We ran HSE06 ΔSCF on r²SCAN+rVV10 geometries on a surface N atom (bonded to 2 Si, and to Al of the adsorbate; 0.2 Å below the adsorbate-free surface's top heavy atom; N-Si 1.65 to 1.72 Å, N-adsorbate Al 2.21 Å) beside the adsorbed product of the step AlMe2(OiPr) → AlMe(OiPr)* + Me* on clean β-Si₃N₄(0001) slab (adsorbate coverage of 0.67 per nm²) (remark: its lab check passed, but had no case like this; the surface is metastable, as it has a lower form; the product may have lower forms) and found that its EB(N 1s) (adsorbate-free surface E_vac = 0, calibrated to one experimental line) is 402.82 eV and its XPS chemical shift of N 1s from the substrate component is 0.16 eV. We ran rev-vdW-DF2 on the elementary step Ir(acac)3* → Ir(CH₃C(O)CC(CH₃)O)(acac)2* + H* on Ir(211) with 5.5 O nm⁻² preadsorbed (1.82 nm² cell, acac: acetylacetonate) (remark: this method missed its lab check on clean surfaces' barriers; the layer rearranges into a higher form than its reference, and a lower one may exist; the search may have missed a lower arrangement of the layer; any barrier to entering the layer is left out) and found that its energy of the activated complex relative to the reactant in the gas phase is -0.89 eV. We ran HSE06 on Si dangling bond back-bonded to two Si and one O near the HfSiO₄/Si(001) interface (0.7 Å into the Si from interface 1, the upper (001) face of Si against HfSiO4, total charge +1, reaction: Si-H + H in a bond of the channel → bare Si + H2) (remark: one path at one site in one model; the reactants have a lower arrangement; this method missed its lab check) and found that its initial-state energy EIS referenced to an isolated neutral DB, H₂(g) and a hole at the silicon valence band edge is -0.54 eV. We ran r²SCAN on HSE06 geometries on cobalt replacing titanium in rutile (TiO₂) (charge 0, spin 1/2, about C1 symmetry, nucleus: Ti with 6 O at 1.88 to 2.01 Å, 3.5 Å from the atom with the most spin) (remark: hardly checked against measurements for such a metal; a lower, rearranged state exists; in a test radical the isotropic part was over 25% off the all-electron value) and found that its ⁴⁷Ti isotropic hyperfine coupling constant is 1.16 MHz and its dipolar hyperfine constant T for ⁴⁷Ti (A∥ = a_iso + 2T) is 0.02 MHz. We ran HSE06-D3(BJ)//r²SCAN+rVV10 with a ωB97M-V cluster correction on the etch step (*O)2SiF2 + HCl(g) + NH3(g) → (*O)SiClF2 + *OH + NH3(g) (HCl breaking the Si-O back bond, with NH3 as the proton's relay; once the site has reacted with 1 HF) on α-cristobalite SiO2(101) with 4.9 single silanols per nm² (1.63 nm² cell) (remark: r2SCAN+rVV10 missed its lab check on barriers; a higher saddle may lie on the way; the saddle covers only a later part of the step; the saddle covers only part of the step) and found that its reverse activation energy relative to the adsorbed products is 0.08 eV. When the reaction RuOF4* → RuOF3* + F* on Ru(0001) precovered with 7.9 CO per nm² (1.02 nm² cell) is calculated with r²SCAN+rVV10//rev-vdW-DF2 (remark: the same calculation in rev-vdW-DF2 missed its lab check on clean surfaces' barriers), the intrinsic activation energy of the surface step, from the adsorbed reactant is 0.44 eV, the energy of the activated complex relative to the reactant in the gas phase is -4.24 eV and the coverage-induced shift of the transition-state energy from its clean-surface value, both relative to the gas phase is 0.86 eV. We ran rev-vdW-DF2 on the reaction ZrCl4* + Al* → ZrCl3* + AlCl* on Al-terminated D023-ZrAl3(110) (remark: this method missed its lab check; the saddle is only one stage's, and another may be higher; the barrier may be too low, as DFT didn't follow the whole path; DFT didn't follow the whole path) and found that its energy barrier measured from the isolated adsorbed reactants is 1.06 eV. We ran r2SCAN on SnO₂ (tetragonal, P42/mnm) with 4.17% V occupancy of the Sn site (1.1×10²¹ cm⁻³) (non-SOC calculation, ordered array of neutral impurities, host at its undoped r2SCAN lattice constants) (remark: not checked against measurements) and found that its electron–dopant scattering potential (rms matrix element × cell volume) for states 0.65 Å⁻¹ apart and 1.50 eV from the band edge is 49 eV Å³. We ran r²SCAN on r²SCAN+rVV10 geometries on an N atom (in H3N2; bonded to H and N, and to In of the surface) of the adsorbed product of the step N2H4 → NHNH2* + H* (N2H4 dissociates at a bond to H) on bare InAs(110) surface (adsorbate coverage of 0.64 per nm²) (remark: the product may have lower forms) and found that its Bader charge on N in the ground state is -0.89 e, its Bader atomic charge q(N) in the core-hole final state, hole charge counted is -0.87 e and its ΔN_Bader of the adsorbate (core-hole state minus ground state, overestimates charge transfer) is 0.44. When an O atom (bonded to 3 In and 1 Zn; 3.66 Å from the defect) at an O vacancy (charge +2; the missing O was bonded to 3 In and 1 Zn; nearest metals In at 2.0 Å, Zn at 2.3 Å, In at 2.4 Å, In at 2.7 Å and In at 3.5 Å) in non-crystalline In-Zn oxide of metal composition In:Zn = 1:3 is calculated with r2SCAN (remark: such values missed their lab check; a learned potential made the glass; includes a lasting rearrangement of the glass), the oxygen-17 quadrupolar coupling C_Q is -1.95 MHz and the EFG asymmetry parameter η is 0.23. When an O atom (bonded to 3 Ga at 1.88 to 1.90 Å) in non-crystalline Ga-Zn oxide of metal composition Ga:Zn = 5:1 (defect-free quenched configuration #3) is calculated with r²SCAN with semicore states (remark: such values missed their lab check; a learned potential made the glass), the oxygen-17 quadrupolar coupling C_Q is 5.51 MHz. We ran PW6B95-D3(BJ)//ωB97X-D3(BJ) on the gas-phase protolysis HfCl4 + CH3SH → Hf(CH3S)Cl3 + HCl (remark: the same calculation in ωB97M-V missed its lab check on activation energies; the saddle lies below the separated products) and found that its activation enthalpy at 298 K relative to the separated reactants on the singlet surface is 55.4 kJ mol⁻¹. We ran harmonic transition-state theory on RPBE//rev-vdW-DF2 on the reaction Ni(iPr-dad)2* → Ni(iPr-dad)* + iPr-dad* on Al/Ni-terminated NiAl(110) precovered with 0.6 iPr-dad per nm² (1.64 nm² cell, iPr-dad: 1,4-diisopropyl-1,4-diazabutadiene) (remark: the path may rise further; only an estimate, as no saddle converged; may be too fast, as any rise to the separated fragments isn't counted; the reactant is unbound in this method, so this means little) and found that its base-10 logarithm of the forward reaction rate constant in s⁻¹ at 200 °C is -13.4, its base-10 logarithm of the forward reaction rate constant in s⁻¹ at 300 °C is -9.2 and its base-10 logarithm of the forward reaction rate constant in s⁻¹ at 400 °C is -6.2. When the surface reaction CH₃CH₂I_ads → C₂H₅_ads + I_ads on Mo(110) with 5.3 × 10¹⁴ cm⁻² of preadsorbed I (slab area 1.12 × 10⁻¹⁴ cm² per cell) is calculated with optB88-vdW//rev-vdW-DF2 (remark: the same calculation in rev-vdW-DF2 missed its lab check on clean surfaces' barriers; any barrier to entering the layer is left out), the energy of the activated complex relative to the reactant in the gas phase is -0.15 eV. When the band of the Si-O stretch of O bonded to Ga and Si (one mode per cell) at the reacting site after the step O-H* + Si2Cl6 → O-Si(SiCl3)Cl2* + HCl (SiCl3 = trichlorosilyl) on amorphous InGaZnO₄ with 6.9 OH/nm² (computational cell 1.2 nm² in area) is calculated with rev-vdW-DF2 (remark: not checked against measurements; one small patch, and a learned potential made the glass; the product may have lower forms), the IR intensity per cell with the field normal to the surface is 34 km/mol. We ran HSE06//r²SCAN+rVV10 on a single Cr adatom on monolayer MoTe2 (remark: the same calculation in r2SCAN+rVV10 missed its lab check on barriers) and found that its lowest hopping diffusion barrier is 0.180 eV.